Calculated properties

According to r2SCAN+rVV10, an unsupported 8-cation-layer HfO2 (100) slab cleaved from the tetragonal P42/nmc phase (planes indexed using lattice constants 3.6, 3.6, 5.2 Å, after adsorption of 4 H2O on each face of the 37 Å² cell) (remark: not checked against measurements; it may have no barrier to the lower form; some molecules are loosely bound and turn easily; sensitive to the arrangement of H; only metastable) has a d_1,2 (cation layers numbered from the higher-E_vac surface) of 1.588 angstrom, a d_2,3 (cation layers numbered from the higher-E_vac surface) of 1.923 angstrom, a d_3,4 (cation layers numbered from the higher-E_vac surface) of 1.719 angstrom, a d_4,5 (cation layers numbered from the higher-E_vac surface) of 1.854 angstrom, a d_5,6 (cation layers numbered from the higher-E_vac surface) of 1.684 angstrom and a d_6,7 (cation layers numbered from the higher-E_vac surface) of 1.989 angstrom.

At the r2SCAN+rVV10 level, an isolated slab with 6 metal-atom layers built from bulk ferroelectric Pca21 ZrO2 in the (101) orientation (polar along c, F⁻ addition (positive face) paired with O-to-F exchange (negative face), 1 of each per cell, in-plane area 37 Å²) (remark: not checked against measurements) shows a d_1,2 (cation layers numbered from the P+ surface) of 1.671 angstrom, a d_2,3 (cation layers numbered from the P+ surface) of 1.852 angstrom, a d_3,4 (cation layers numbered from the P+ surface) of 1.806 angstrom, a d_4,5 (cation layers numbered from the P+ surface) of 1.942 angstrom and a d_5,6 (cation layers numbered from the P+ surface) of 1.645 angstrom.